Task: estimate the B3LYP-D4/C-PCM with no outer waters result for the dication [TiCl(H2O)5]²⁺ in water (spin-1/2 octahedral complex).
Answer: bond distance between Ti and Cl 2.303 Å, shortest Ti–O_w bond distance 2.068 Å and length of the longest titanium–water bond 2.157 Å

Task: estimate the transition-state theory on optB88-vdW//r2SCAN+rVV10 result for the reaction RuO4 → RuO4* (between the inhibitors) at a full inhibitor layer of benzotriazole (bound by benzotriazole → C6H4N3* + ½ H2; 4.7 per nm²), less one molecule per cell, on bare Cu(111) (1.48 nm² cell, gas at 10 Pa) (remark: not checked against measurements; from a constrained structure, not a true saddle; the adsorbed precursor is ionized, so this holds only at about one per cell; the inhibitors move aside, over an unknown barrier; the top may be a constrained point on the way into the layer; with estimated vibrations).
Answer: log10 of the site-normalised net rate (s⁻¹) at 150 °C, parallel reactions not considered 4.1, log10 of the site-normalised net rate (s⁻¹) at 250 °C, parallel reactions not considered 3.6 and log10 of the site-normalised net rate (s⁻¹) at 350 °C, parallel reactions not considered 3.2

Q: What does scalar-relativistic MP2 give for an isolated system of one neutral iridium atom and one neutral mercury atom (zero of energy at infinitely separated atoms, lowest electronic state obtained) (remark: not checked against measurements; lacks spin-orbit coupling, which matters here; less sure, as one determinant describes the pair poorly)?
A: The energy relative to the separated atoms at R = 1.3 Å is 93.86 eV and the energy relative to the separated atoms at R = 2 Å is 3.511 eV.

Task: estimate the HSE result for an Al_Hf center in ordered Hf0.5Zr0.5O2 [P-1, #2] (ordered alloy).
Answer: nearest-neighbor Al-O distance (charge state +1) 1.81 Å, displacement of Al from the lattice site in charge state +1 0.46 Å, nearest-neighbor Al-O distance (charge state -1) 1.86 Å and displacement of Al from the lattice site in charge state -1 0.24 Å

Q: What does ωB97M-V/SMD//B3LYP-D4 give for Si–O bond scission via acidic hydrolysis with H3O⁺(aq) in the Si(OH)3–OB(OH)2 cluster model of borosilicate glass (3 additional explicit H₂O, etchant at 1 mol L⁻¹, associative reaction path) (remark: this method missed its lab check; probably too high, as the hydronium must stay beside the bond)?
A: The Gibbs free energy of the reactant complex relative to the separated reactants at 25 °C is 32.1 kJ mol⁻¹, the Gibbs free energy difference ΔG at 25 °C of transition state 1 (Si-O formation accompanied by H transfer) with respect to the sum of the isolated reactants is 82.2 kJ mol⁻¹, the Gibbs energy of the addition intermediate at 25 °C measured from the isolated reactants is 68.5 kJ mol⁻¹, the relative Gibbs energy of TS2 (Si-O cleavage and H transfer, 25 °C, separated reactants = 0) is 82.6 kJ mol⁻¹ and the ΔG(separated reactants → product complex) at 25 °C is 37.5 kJ mol⁻¹.

Q: What does ωB97M-V/SMD//B3LYP-D4 give for the aqueous reaction of H3PO4 with NbO(OH)2-NHNbO(OH)2 (a model cluster for the oxidised surface of niobium nitride) that breaks the Nb–N bond (with 3 extra explicit water molecules and 1 M etchant, route where the new group first attaches to the metal) (remark: this method missed its lab check; another path, with a much lower barrier, may be taken instead; the metal has fewer neighbors than in many solids, so may react far more easily than its film; the metal may hold too few waters; ωB97M-V's barriers on metals are below measured ones; forms with a further bridge, which can be much lower, were left out)?
A: The ΔE‡_elec(gas) contribution to ΔG‡ (25 °C) is 183.7 kJ mol⁻¹, the continuum solvation contribution to the Gibbs energy of activation at 25 °C is -170.6 kJ mol⁻¹, the zero-point correction to the Gibbs free energy barrier at 25 °C is 3.4 kJ mol⁻¹, the thermal contribution to the activation enthalpy (excluding zero-point energy) at 25 °C is -1.4 kJ mol⁻¹ and the activation entropy term −TΔS‡ at 25 °C is 3.2 kJ mol⁻¹.

Task: estimate the HSE result for a B_i center in baddeleyite-type HfO2 (chemical potentials referenced to the elemental phases) (remark: a lower state may be missing; not checked against measurements).
Answer: formation energy with the Fermi level at midgap 0.35 eV, thermodynamically stable charge state at E_F = E_VBM + E_g/2 3 e, E_f(q = +3, E_F = E_VBM) -8.17 eV, E_f(q = +1, E_F = E_VBM) -0.42 eV and E_f(q = -1, E_F = E_VBM) 9.32 eV

Q: What does HSE06 on r2SCAN+rVV10 geometries give for Hf0.5Zr0.5O2:Mg (Pca2₁, 3.12% cation-site substitution, 1.56% of O sites vacant for charge balance) ((001) film, biaxial strain ε = -2%, one Zr16Hf15MgO63 quasirandom cell, lowest-lying unconstrained +P to −P path found, 32 f.u.) (remark: not checked against measurements; the path passes a structure below both polar states)?
A: The polarization switching barrier is 32.5 meV per formula unit.